DFT results

Q: What does r2SCAN + SOC give for RbAsCl6 (F-43m, no. 216)?
A: The r2SCAN E_g w/ SOC is 0.90 eV.

Q: What does r2SCAN + SOC give for SrAlSb2 (C2/c, no. 15)?
A: The r2SCAN E_g w/ SOC is 0.61 eV.

Experiment gives SrTiO3 (cubic perovskite, Pm-3m) a band gap of 3.1 eV.
Q: What does r2SCAN + SOC give for SrTiO3 (Imma)?
A: The r2SCAN E_g w/ SOC is 2.29 eV.

Task: estimate the r2SCAN + SOC result for RbBiZn2Br8 (R-3).
Answer: r2SCAN E_g w/ SOC 2.09 eV

Task: estimate the r2SCAN + SOC result for C10H12AgF4N2NbO3 (Cmme, no. 67).
Answer: r2SCAN E_g w/ SOC 2.14 eV

Q: What does r2SCAN + SOC give for Cs2TlYF6 (Fm-3m)?
A: The r2SCAN E_g w/ SOC is 5.04 eV.

Task: estimate the r2SCAN + SOC result for SiH4Te (Amm2).
Answer: r2SCAN E_g w/ SOC 2.67 eV

Task: estimate the r2SCAN + SOC result for C7H7FN2S (P21/c).
Answer: r2SCAN E_g w/ SOC 3.67 eV

Task: estimate the r2SCAN + SOC result for Rb2HgZr3O8 (R3m).
Answer: r2SCAN E_g w/ SOC 2.77 eV

Q: What does r2SCAN + SOC give for KNaGeF6 (Pnma)?
A: The r2SCAN E_g w/ SOC is 7.17 eV.

Task: estimate the r2SCAN + SOC result for Sr3Ce2ThN6 (C2/m).
Answer: r2SCAN E_g w/ SOC 1.19 eV

Q: What does r2SCAN + SOC give for RbKGeSeS2 (C2/m, no. 12)?
A: The r2SCAN E_g w/ SOC is 2.19 eV.

Task: estimate the r2SCAN + SOC result for TlPdInF6 (C2, no. 5).
Answer: r2SCAN E_g w/ SOC 1.56 eV

Q: What does r2SCAN + SOC give for Li2AgBiF6 (R3)?
A: The r2SCAN E_g w/ SOC is 3.35 eV.

Task: estimate the r2SCAN + SOC result for BiRhTeO6 (P-31c, no. 163).
Answer: r2SCAN E_g w/ SOC 1.22 eV

Task: estimate the r2SCAN + SOC result for KLiPa2S6 (R3, no. 146).
Answer: r2SCAN E_g w/ SOC 1.56 eV

Task: estimate the r2SCAN + SOC result for Ag3Sc3TiS8 (R-3m, no. 166).
Answer: r2SCAN E_g w/ SOC 0.90 eV

Task: estimate the r2SCAN + SOC result for KTaS4 (C2/c, no. 15).
Answer: r2SCAN E_g w/ SOC 1.15 eV

Task: estimate the r2SCAN + SOC result for Li3Sc(BO3)2 (P21/c).
Answer: r2SCAN E_g w/ SOC 5.28 eV

Task: estimate the r2SCAN + SOC result for ScGa2AlO6 (C2/c).
Answer: r2SCAN E_g w/ SOC 3.89 eV

Task: estimate the r2SCAN + SOC result for Rb2MgZn2S4 (C2/m).
Answer: r2SCAN E_g w/ SOC 3.24 eV

Task: estimate the r2SCAN + SOC result for K2Ag2ThTe4 (C2/m, no. 12).
Answer: r2SCAN E_g w/ SOC 0.84 eV

Q: What does r2SCAN + SOC give for C6H2ClLi2N9 (P1, no. 1)?
A: The r2SCAN E_g w/ SOC is 3.11 eV.

Q: What does r2SCAN + SOC give for BaBe2Si2O7 (Pnma)?
A: The r2SCAN E_g w/ SOC is 6.58 eV.

Task: estimate the r2SCAN + SOC result for RaB2H6 (R3m, no. 160).
Answer: r2SCAN E_g w/ SOC 4.05 eV

Q: What does r2SCAN + SOC give for Ca4NpN5 (I4/m, no. 87)?
A: The r2SCAN E_g w/ SOC is 0.84 eV.

Task: estimate the r2SCAN + SOC result for Tl5GaF8 (F-43m, no. 216).
Answer: r2SCAN E_g w/ SOC 3.85 eV

Task: estimate the r2SCAN + SOC result for Rb2CdThS4 (P2/m).
Answer: r2SCAN E_g w/ SOC 2.42 eV

Q: What does r2SCAN + SOC give for Tl(HF)2(AsF6) (C2/m, no. 12)?
A: The r2SCAN E_g w/ SOC is 5.40 eV.

Q: What does r2SCAN + SOC give for K2HfF6 (Fm-3m, no. 225)?
A: The r2SCAN E_g w/ SOC is 8.06 eV.

Q: What does r2SCAN + SOC give for TiTeSe4 (C2/m, no. 12)?
A: The r2SCAN E_g w/ SOC is 0.14 eV.

Task: estimate the r2SCAN + SOC result for Sr2TeF2 (I4/mmm).
Answer: r2SCAN E_g w/ SOC 2.79 eV